Calculated properties

## LiCdCoF6 (C2/c)
r2SCAN+U results
mean atoms-in-molecules (AIM) basin volume for Li: 2.8 Å3
mean atoms-in-molecules (AIM) basin volume for Cd: 14.3 Å3
mean atoms-in-molecules (AIM) basin volume for Co: 7.1 Å3
mean atoms-in-molecules (AIM) basin volume for F: 13.8 Å3

## MnFeIrGa (F-43m)
r2SCAN meta-GGA results
mean atoms-in-molecules (AIM) basin volume for Mn: 10.2 Å3
mean atoms-in-molecules (AIM) basin volume for Fe: 11.7 Å3
mean atoms-in-molecules (AIM) basin volume for Ir: 19.8 Å3
mean atoms-in-molecules (AIM) basin volume for Ga: 11.4 Å3

## Pd2Bi (Cmc21)
r2SCAN meta-GGA results
mean atoms-in-molecules (AIM) basin volume for Pd: 18.3 Å3
mean atoms-in-molecules (AIM) basin volume for Bi: 20.6 Å3

## α-KHF$_2$
r2SCAN meta-GGA results
mean atoms-in-molecules (AIM) basin volume for K: 18.6 Å3
mean atoms-in-molecules (AIM) basin volume for H: 0.9 Å3
mean atoms-in-molecules (AIM) basin volume for F: 16.8 Å3

## V2Ir2GeSi (Pm)
r2SCAN meta-GGA results
mean atoms-in-molecules (AIM) basin volume for V: 10.1 Å3
mean atoms-in-molecules (AIM) basin volume for Ir: 23.0 Å3
mean atoms-in-molecules (AIM) basin volume for Ge: 15.9 Å3
mean atoms-in-molecules (AIM) basin volume for Si: 13.3 Å3

## La$_2$Y$_3$Sn$_2$ (C2/m)
r2SCAN meta-GGA results
mean atoms-in-molecules (AIM) basin volume for La: 31.1 Å3
mean atoms-in-molecules (AIM) basin volume for Y: 26.7 Å3
mean atoms-in-molecules (AIM) basin volume for Sn: 45.1 Å3

## Rb$_2$SrPu$_2$O$_7$ (Aem2)
r2SCAN+U results
mean atoms-in-molecules (AIM) basin volume for Rb: 26.2 Å3
mean atoms-in-molecules (AIM) basin volume for Sr: 16.9 Å3
mean atoms-in-molecules (AIM) basin volume for Pu: 14.8 Å3
mean atoms-in-molecules (AIM) basin volume for O: 15.5 Å3

## LaPdCuGa (R3m)
r2SCAN meta-GGA results
mean atoms-in-molecules (AIM) basin volume for La: 23.3 Å3
mean atoms-in-molecules (AIM) basin volume for Pd: 22.4 Å3
mean atoms-in-molecules (AIM) basin volume for Cu: 16.9 Å3
mean atoms-in-molecules (AIM) basin volume for Ga: 18.4 Å3

## Sc4Rh3Ir (I4/mmm)
r2SCAN meta-GGA results
mean atoms-in-molecules (AIM) basin volume for Sc: 9.9 Å3
mean atoms-in-molecules (AIM) basin volume for Rh: 22.5 Å3
mean atoms-in-molecules (AIM) basin volume for Ir: 25.3 Å3

## NaTlGaBr$_3$ (P2$_1$/m)
r2SCAN+rVV10 results
mean atoms-in-molecules (AIM) basin volume for Na: 9.5 Å3
mean atoms-in-molecules (AIM) basin volume for Tl: 31.0 Å3
mean atoms-in-molecules (AIM) basin volume for Ga: 19.3 Å3
mean atoms-in-molecules (AIM) basin volume for Br: 38.7 Å3

## LaPd$_4$Pt$_2$ (I4/mmm)
r2SCAN meta-GGA results
mean atoms-in-molecules (AIM) basin volume for La: 19.1 Å3
mean atoms-in-molecules (AIM) basin volume for Pd: 16.8 Å3
mean atoms-in-molecules (AIM) basin volume for Pt: 18.2 Å3

## Er$_2$O$_2$(CN$_2$) (P-3m1)
r2SCAN meta-GGA results
mean atoms-in-molecules (AIM) basin volume for Er: 13.0 Å3
mean atoms-in-molecules (AIM) basin volume for C: 7.3 Å3
mean atoms-in-molecules (AIM) basin volume for O: 13.0 Å3
mean atoms-in-molecules (AIM) basin volume for N: 17.3 Å3